With DFT-r2SCAN, we obtain for Ba2BiZnO6 [Fm-3m] a ρ of 7.48 g/cm3, a signed distance to the hull of all other phases (positive above) of 69 meV/atom, an E_coh per atom of 4.38 eV atom⁻¹ and a Fermi-level density of states of 0.53 per eV per atom. Calculations on Ti2Ir3Al [C2/m] with DFT-r2SCAN yield a ρ of 13.35 g/cm3, an E_coh per atom of 6.74 eV atom⁻¹ and a Fermi-level density of states of 0.372 per eV per atom. Calculations on Fe8AuB8 [Pmmn] with DFT-r2SCAN yield a ρ of 8.25 g/cm3, a signed distance to the hull of all other phases (positive above) of 27 meV/atom, an E_coh per atom of 5.53 eV atom⁻¹ and a Fermi-level density of states of 0.45 per eV per atom. With DFT-r2SCAN, we obtain for FePt8 [I4/mmm] a ρ of 19.86 g/cm3, a signed distance to the hull of all other phases (positive above) of -17 meV/atom, an E_coh per atom of 5.71 eV atom⁻¹ and a Fermi-level density of states of 0.83 per eV per atom. Calculations on Zr2BeGe2SiSe [P4/nmm] with DFT-r2SCAN yield a ρ of 6.21 g/cm3, a signed distance to the hull of all other phases (positive above) of 69 meV/atom, an E_coh per atom of 5.08 eV atom⁻¹ and a Fermi-level density of states of 0.16 per eV per atom. With DFT-r2SCAN, we obtain for PdBe4Zn [Pmma] a ρ of 5.87 g/cm3, a signed distance to the hull of all other phases (positive above) of 32 meV/atom, an E_coh per atom of 3.75 eV atom⁻¹ and a Fermi-level density of states of 0.13 per eV per atom. Calculations on TaO(AsO4) [C2/c] with DFT-r2SCAN yield a ρ of 5.87 g/cm3 and a signed distance to the hull of all other phases (positive above) of 16 meV/atom. Calculations on TiNb2S6 [P-3m1] with DFT (LDA) yield a ρ of 4.50 g/cm3, a signed distance to the hull of all other phases (positive above) of 23 meV/atom and a Fermi-level density of states of 0.60 per eV per atom. With DFT-r2SCAN, we obtain for BaRuO4 [Pnma] a ρ of 5.06 g/cm3, a signed distance to the hull of all other phases (positive above) of 18 meV/atom and an E_coh per atom of 5.08 eV atom⁻¹. Calculations on SiC [Pm] with DFT-r2SCAN yield a ρ of 3.18 g/cm3 and an E_coh per atom of 6.32 eV atom⁻¹. As measured, SiC (phase not stated) has a cohesive energy of 1230 kJ/mol. As measured, SiC (α, P63mc) has a density of 3.2 g/cm³ (ceramic, sintered). With DFT-r2SCAN, we obtain for MgHf2TiN4 [P-6m2] a ρ of 9.21 g/cm3, a signed distance to the hull of all other phases (positive above) of 153 meV/atom, an E_coh per atom of 6.45 eV atom⁻¹ and a Fermi-level density of states of 0.20 per eV per atom. Calculations on ordered Sn0.5Si0.5F3 [R-3m] with r2SCAN+rVV10 yield a ρ of 4.67 g/cm3, a signed distance to the hull of all other phases (positive above) of 23 meV/atom and an E_coh per atom of 4.77 eV atom⁻¹. Calculations on ZrTe2 [Fd-3m] with r2SCAN+D4 yield a ρ of 6.00 g/cm3, a signed distance to the hull of all other phases (positive above) of 20 meV/atom and a Fermi-level density of states of 0.05 per eV per atom. In the lab, ZrTe2 (P-3m1) shows a density of 6.38 g/cm³. With r2SCAN+rVV10, we obtain for K3Au [Cmcm] a ρ of 2.84 g/cm3, an E_coh per atom of 1.76 eV atom⁻¹ and a Fermi-level density of states of 0.343 per eV per atom. With r2SCAN+rVV10, we obtain for BeO [P63/mmc] a ρ of 2.57 g/cm3 and an E_coh per atom of 6.24 eV atom⁻¹. Experimentally, BeO (P63mc) has a density of 3000 kg/m³ (300 K) and a cohesive energy of 1183.1 kJ/mol (298 K, enthalpy of atomisation at 298.15 K). With DFT-r2SCAN, we obtain for ScNi3Cu2 [R3m] a ρ of 7.74 g/cm3, a signed distance to the hull of all other phases (positive above) of 13 meV/atom, an E_coh per atom of 4.55 eV atom⁻¹ and a Fermi-level density of states of 0.51 per eV per atom.